Task: estimate the PET-OMat-S (machine-learned potential) result for HfTi4MoSi4 [P4/m, no. 83].
Answer: mean atomic volume 15.5 Å^3/atom

Q: What does HSE06 hybrid DFT give for the (001) surface of HfTi4N4 [I4/m] (4.2 Å film)?
A: The work function is 2.58 eV.

Q: What does r2SCAN meta-GGA give for the (111) surface of Zr3Sn [Pm-3m] (7.6 Å film)?
A: The mean distance to the closest neighbouring atom is 3.079 Å, the height difference between the highest and lowest nuclei in the film is 5.507 Å and the closest atom–atom distance is 3.054 Å.

Q: What does DFT (PBEsol) give for MgVN2 [R-3m, no. 166]?
A: The longitudinal acoustic velocity (polycrystalline average) is 9.760 km s⁻¹, the polycrystalline shear wave velocity is 5.961 km s⁻¹ and the θ_D^el is 941.9 K.

Task: estimate the r2SCAN meta-GGA result for wurtzite indium bismuthide.
Answer: lattice constant a 4.767 Å and c 7.844 Å

Q: What does DFT (PBEsol) give for WRhNi6 [I4/mmm, no. 139]?
A: The theoretical energy gap is 0.00 eV.

Q: What does HSE12s give for the Na2Cu2ZrS4 (001) surface [C2/m, no. 12] (19.5 Å thick film) (remark: doubtful: the run may have ended in a false, metastable or unconverged electronic or spin state)?
A: The theoretical energy gap is 0.91 eV.

Task: estimate the r2SCAN meta-GGA result for a neutral Zn vacancy (11-fold site) in Au6Zn8Sn [R-3] (30-atom cell).
Answer: density of states within about 0.4 eV of the Fermi energy 0.289 states/eV per atom

Q: What does DFT-LDA give for a Sb-on-Mn substitution in MnIn2GeO6 [R3, no. 146] (1 in every 4 substituted) (remark: doubtful: the moment doesn't fit the electron count, so bands are partly filled on this k-mesh)?
A: The total magnetic moment per cell is 14.94 Bohr magnetons and the largest local magnetic moment (spin contribution) is 4.733 Bohr magnetons.

Q: What does MS-PBEl give for the (110) surface of TiTaWAl [P4mm] (11.5 Å film) (remark: doubtful: it includes the strain energy of another functional's geometry)?
A: The E_surf is 2.40 J m-2.

Task: estimate the r2SCAN meta-GGA result for the Ti4RhCo (101) surface [P4/mmm, no. 123] (11.4 Å thick film).
Answer: total magnetic moment per atom 0.15 μB per atom

Q: What does AM05 give for a Cd-on-In substitution in AuCu4In [F-43m, no. 216] (1 in every 4 substituted)?
A: The density of states within about 0.4 eV of the Fermi energy is 0.338 states/eV per atom.

Q: What does r²SCAN+rVV10+SOC give for a neutral H interstitial in CuSbSnS4 [Imma] (28-atom cell, from the pure elements)?
A: The formation energy is 0.49 eV.

Task: estimate the HSE06 hybrid DFT result for the ZrHgS2 (11-20) surface [R-3m, no. 166] (3.6 Å thick film).
Answer: mean distance to the closest neighbouring atom 2.699 Å, height difference between the highest and lowest nuclei in the film 2.556 Å and closest atom–atom distance 2.402 Å

Task: estimate the WC result for the (110) surface of Ga2GeTe [I-42d] (4.2 Å film).
Answer: electron affinity 3.80 eV

Q: What does SG4 give for the MgCu5 (100) surface [C2/m, no. 12] (15.5 Å thick film)?
A: The density of states within about 0.2 eV of the Fermi energy is 0.302 states/eV per atom.